Calculated properties

Compound; Space group; Theory; Result
BaGaSbO5; C2/c; r²SCAN; "hole effective mass at 7° from the c axis 2.1 m_e; effective hole mass along a direction tilted 7° from the normal to the b–c plane 4.1 m_e; b-axis hole effective mass 7.8 m_e"
orthorhombic SrSnS2; Pmc21; r2SCAN+rVV10; "b-axis hole effective mass 0.31 m_e; mh* (∥ a) 0.39 m_e; hole mass parallel to the c-axis 0.45 m_e"
LiYAsH; P4/nmm; r²SCAN; "hole effective mass in the ab plane 1.8 m_e; hole mass parallel to the c-axis 0.64 m_e"
tetragonal BaPbZn2F8; I-4; r²SCAN; "hole effective mass in the ab plane 6.3 m_e; hole mass parallel to the c-axis 2.1 m_e"
AgTaTeO6; P-31c; r²SCAN; "hole effective mass in the ab plane 2.5 m_e; hole mass parallel to the c-axis 1.6 m_e"
ZnSnP2O7; P-1; r²SCAN; "effective mass of holes at an angle of 10° to [10−1] 1.2 m_e; effective mass of holes at an angle of 4° to [1−11] 1.9 m_e; effective mass of holes at 19° to the b-axis 2.8 m_e"
orthorhombic RbCeAuTe3; Cmcm; r2SCAN+rVV10; "mh* (∥ a) 0.46 m_e; hole mass parallel to the c-axis 2.1 m_e; b-axis hole effective mass 48 m_e"
Ba2Cu3VS6; C2/c; r²SCAN; "hole mass parallel to the c-axis 1.2 m_e; b-axis hole effective mass 1.5 m_e; mh* normal to the bc plane 19 m_e"
tetragonal MnOF; P41212; r2SCAN+U; "hole effective mass in the ab plane 8.8 m_e; hole mass parallel to the c-axis 3.2 m_e"
orthorhombic BaIn2Te4; Cccm; r2SCAN+rVV10; "b-axis hole effective mass 0.65 m_e; mh* (∥ a) 0.87 m_e; hole mass parallel to the c-axis 1.1 m_e"
orthorhombic Al5As3S3; Pmm2; r²SCAN; "mh* (∥ a) 0.17 m_e; hole mass parallel to the c-axis 0.92 m_e"
triclinic C14H10BrF3O4; P-1; r2SCAN+rVV10; "effective mass of holes at an angle of 13° to [110] 9.2 m_e; effective mass of holes at an angle of 20° to [1−10] 20 m_e; hole eff. mass (5° from ab-plane normal) 35 m_e"
Rb2Dy2US6; C2/m; r2SCAN+rVV10; b-axis hole effective mass 38 m_e
monoclinic LiNiF4; C2/m; r2SCAN+U; "hole effective mass at 18° from the c axis 2.4 m_e; effective hole mass along a direction tilted 18° from the normal to the b–c plane 7.7 m_e; b-axis hole effective mass 11 m_e"
Li2TeCl6; P-31m; r2SCAN+rVV10; "hole effective mass in the ab plane 2.4 m_e; hole mass parallel to the c-axis 1.2 m_e"
orthorhombic Mn3ClF5; Cmmm; r2SCAN+U; hole mass parallel to the c-axis 0.69 m_e